Calculated properties

## ordered SnSe0.5Te0.5 (#123)
SevenNet-l3i5 (machine-learned potential) results
atomic volume: 30 Å3/atom